Calculated properties

Within PET-MAD-S 1.6 (machine-learned potential), ZrTiN2 (space group P-6m2, #187) (+1.5% isotropic strain within the (0001) plane) is found to have a strain energy per atom of 8.582 meV/atom and an average in-plane stress (tensile positive) of 8.175 GPa. 4H-SiC (space group P63mc) (+1.5% biaxial strain in the (0001) plane, other dimensions held) was studied in LDA, where its strain energy per atom equals 7.866 meV/atom and its average in-plane stress (tensile positive) equals 8.926 GPa. Within SevenNet-0 (machine-learned potential), ZnHgSeTe (space group Pmm2) (+1% biaxial strain in the (100) plane) is found to have a strain energy per atom of 1.194 meV/atom and an average in-plane stress (tensile positive) of 0.637 GPa. BAlSb2 (space group R3m, #160) (+1% isotropic strain within the (0001) plane) was studied in MACE-MPA-0 (machine-learned potential), where its strain energy per atom equals 1.242 meV/atom and its average in-plane stress (tensile positive) equals 0.839 GPa. WMoO6 (space group P4cc, #103) (-1.6% isotropic strain within the (001) plane) was studied in MACE-MPA-0 (machine-learned potential), where its strain energy per atom equals 3.651 meV/atom and its average in-plane stress (tensile positive) equals -2.619 GPa. Within PBEsol, wurtzite AlSb (+2.4% isotropic strain within the (11-20) plane) is found to have a strain energy per atom of 11.20 meV/atom and an average in-plane stress (tensile positive) of 2.516 GPa. Li2ZrTeO6 (space group R3, #146) (+1.6% isotropic strain within the (0001) plane) was studied in PBE, where its strain energy per atom equals 3.350 meV/atom and its average in-plane stress (tensile positive) equals 3.276 GPa. rock-salt LaN (space group Fm-3m, #225) (+3% isotropic strain within the (001) plane) was studied in PBE+D3(BJ), where its strain energy per atom equals 23.52 meV/atom and its average in-plane stress (tensile positive) equals 6.382 GPa. In3Ga2Al3N8 (space group P3m1, #156) (-2.4% [11-20] uniaxial strain) was studied in PBE, where its strain energy per atom equals 5.275 meV/atom and its uniaxial stress (+ tensile, − compressive) equals -5.435 GPa. FeAsS (space group P21/c, #14) (+2% (100) biaxial strain, out-of-plane dimension fixed) was studied in PBEsol (remark: doubtful), where its strain energy per atom equals 14.44 meV/atom. Within PBE, beta-quartz SiO2 (+2% isotropic strain within the (10-10) plane) is found to have a strain energy per atom of 7.026 meV/atom and an average in-plane stress (tensile positive) of 4.135 GPa. Within PET-MAD-S 1.6 (machine-learned potential), HfTiO4 (space group Pmmm, #47) (-2% isotropic strain within the (001) plane) is found to have a strain energy per atom of 18.04 meV/atom and an average in-plane stress (tensile positive) of -13.07 GPa. Ru2CoNiAl4 (space group R-3m, #166) (+3.6% strain along the [0001] axis, no transverse cell relaxation) was studied in PET-OMat-S (machine-learned potential), where its strain energy per atom equals 15.71 meV/atom and its uniaxial stress (+ tensile, − compressive) equals 10.41 GPa. Zr4Al3C6 (space group P63/mmc, #194) (under +3.6% shear between [0001] and [11-20]) was studied in MACE-MPA-0 (machine-learned potential), where its strain energy per atom equals 7.506 meV/atom and its stress in shear equals 5.378 GPa. SnGe3Te4 (space group Cm, #8) (-1.2% isotropic strain within the (001) plane) was studied in MACE-MPA-0 (machine-learned potential), where its strain energy per atom equals 0.829 meV/atom and its average in-plane stress (tensile positive) equals -0.365 GPa. YScInN3 (space group C2/m, #12) (under +0.75% shear between [010] and [001]) was studied in r2SCAN, where its strain energy per atom equals 0.302 meV/atom and its stress in shear equals 1.006 GPa. Within PET-OMat-S (machine-learned potential), MnO2 (space group P42nm) (+1.5% biaxial strain in the (001) plane) is found to have a strain energy per atom of 4.452 meV/atom and an average in-plane stress (tensile positive) of 4.748 GPa. Within PET-OMat-S (machine-learned potential), fcc Ni (-2.25% strain along the [110] axis, no transverse cell relaxation) is found to have a strain energy per atom of 6.591 meV/atom and a uniaxial stress (+ tensile, − compressive) of -9.055 GPa. An atomically thin sheet of HfSeTe (strained +4.8% along both in-plane axes) was studied in PBE, where its strain energy per atom equals 31.00 meV/atom and its average in-plane stress σ_2D (+ tensile, − compressive) equals 2.486 N/m. HfO2 (space group P42/nmc) (+2.25% biaxial strain in the (001) plane) was studied in LDA, where its strain energy per atom equals 20.30 meV/atom and its average in-plane stress (tensile positive) equals 13.67 GPa. In2PAs (space group P-4m2, #115) (+0.5% isotropic strain within the (001) plane) was studied in PBEsol, where its strain energy per atom equals 0.234 meV/atom and its average in-plane stress (tensile positive) equals 0.405 GPa. L12 TiPt3 (+2.4% (001) biaxial strain, out-of-plane dimension fixed) was studied in MEAM (force field), where its strain energy per atom equals 27.52 meV/atom and its average in-plane stress (tensile positive) equals 11.22 GPa. In3AlN4 (space group Cm, #8) (+1.5% (001) biaxial strain, out-of-plane dimension fixed) was studied in PET-OMAD-S (machine-learned potential), where its strain energy per atom equals 6.345 meV/atom and its average in-plane stress (tensile positive) equals 4.632 GPa. Within r2SCAN, CsCl-type RbBr (space group Pm-3m) (+1.5% uniaxial strain along [110]) is found to have a strain energy per atom of 0.492 meV/atom and a uniaxial stress (+ tensile, − compressive) of 0.321 GPa. Within PBEsol+D3(BJ), Bi2O2Se (space group I4/mmm, #139) (-0.8% [001] uniaxial strain) is found to have a strain energy per atom of 0.422 meV/atom and a uniaxial stress (+ tensile, − compressive) of -0.948 GPa. Ba2LaNbO6 (space group C2/m, #12) (-1% isotropic strain within the (100) plane) was studied in PBEsol, where its strain energy per atom equals 2.957 meV/atom and its average in-plane stress (tensile positive) equals -2.805 GPa. ZrSn3S6Te2 (space group Cm) (+1.2% biaxial strain in the (001) plane) was studied in PBE (remark: doubtful), where its strain energy per atom equals 1.019 meV/atom. WMo2ReS8 (space group Pmm2, #25) (+1.5% strain along the [001] axis, no transverse cell relaxation) was studied in PBE+D3(BJ), where its strain energy per atom equals 2.236 meV/atom and its uniaxial stress (+ tensile, − compressive) equals 2.806 GPa. Mg3Sb2As2P2 (space group Cmm2, #35) (+0.5% [010] uniaxial strain) was studied in MACE-MPA-0 (machine-learned potential), where its strain energy per atom equals 0.068 meV/atom and its uniaxial stress (+ tensile, − compressive) equals 0.162 GPa. Na2WO4 (space group Fd-3m, #227) (+2.4% (001) biaxial strain, out-of-plane dimension fixed) was studied in MACE-MPA-0 (machine-learned potential), where its strain energy per atom equals 5.259 meV/atom and its average in-plane stress (tensile positive) equals 2.227 GPa. Within PBE, BaTiO3 (space group Pm, #6) (+1.5% (001) biaxial strain, out-of-plane dimension fixed) is found to have a strain energy per atom of 5.230 meV/atom and an average in-plane stress (tensile positive) of 3.378 GPa. Mg3ZnO4 (space group R-3m, #166) (-1.5% isotropic strain within the (10-10) plane) was studied in PET-OMat-S+D3(BJ) (machine-learned potential), where its strain energy per atom equals 4.888 meV/atom and its average in-plane stress (tensile positive) equals -5.643 GPa.